First-principles data

C7H10O5 in P2_1, monoclinic (at a pressure of 6 GPa) was studied in DFT (LDA), where its electron effective mass equals 4.17 m0.
Ti2MoCu in Fm-3m, cubic was studied in OFR2, where its calculated band-gap energy equals 0.00 eV.
Zr3Ir2Cu in Cmmm was studied in DFT (PBEsol), where its enthalpy of formation equals -0.63 eV atom⁻¹.
Within HSEsol, a sheet of iron oxychloride (remark: not the ground state) is found to have a maximum site-projected spin moment of 4.192 μ_B.
RuPt in P4/mmm, tetragonal was studied in SCAN+rVV10, where its average DOS within approximately ±0.2 eV of the Fermi level equals 1.216 states/eV per atom and its ⟨vF⟩ equals 5.471 10⁵ m/s.
Ga2Al2NP3 in P3m1, trigonal was studied in GFN1-xTB (tight binding), where its bulk modulus K equals 73 GPa.
Within DFT (r2SCAN), Sc3Ga2Al3P8 in Cmm2, orthorhombic (biaxially strained by -0.8% in the (001) plane) is found to have a maximum first-shell Al–neighbour separation r_max of 2.380 Å and a (001) out-of-plane strain of 0.909 %.
Within rVV10, TaNbI6Br2 in C2, monoclinic (+1.5% uniaxial deformation along [010]) (remark: doubtful) is found to have a directionally averaged hole effective mass (harmonic mean) of 0.821 m0.
Within DFT (PBEsol), Pb6Se5Te in P-3m1, trigonal is found to have an enthalpy of formation of -0.51 eV atom⁻¹.
Within PET-OMat-S (machine-learned potential), Ru2CoPt4Al in P4/mmm, tetragonal (remark: not the ground state) is found to have a second-order elastic constant C44 of 118.4 GPa, a Voigt-Reuss-Hill Poisson ratio ν_VRH of 0.302, a polycrystalline P-wave velocity of 4.793 km/s, a polycrystalline shear wave velocity of 2.551 km/s and a θD from elastic constants of 349.0 K.
MoFeIrGe in R3m, rhombohedral was studied in DFT (r2SCAN), where its enthalpy of formation equals -0.09 eV atom⁻¹.
NaBrF2 in R-3m, rhombohedral (biaxially strained by -2.4% in the (0001) plane) was studied in PET-OMat-S (machine-learned potential), where its volume equals 18.5 A^3/atom.
Sc2GeO4 in R-3m (at 3 GPa) was studied in DFT (r2SCAN), where its lattice parameter a equals 3.223 Å, its cell parameter along the c axis equals 29.15 Å, its ρ equals 4.304 g cm⁻³, its mean nearest-neighbor separation equals 2.143 Å, its shortest O–neighbor distance in the first coordination shell equals 1.999 Å and its maximum first-shell O–neighbour separation r_max equals 2.357 Å.
Within PET-OMat-S (machine-learned potential), BaAg2 in P6/mmm, hexagonal is found to have an enthalpy of formation of -0.30 eV atom⁻¹.
Within TPSS, Nb2Ru3 in I4/mmm, tetragonal (in the V2Ru3 lattice) is found to have an average DOS within approximately ±0.2 eV of the Fermi level of 0.960 states/eV per atom.
Within DSH, SbInO3 in Pnma, orthorhombic is found to have a calculated band-gap energy of 3.29 eV.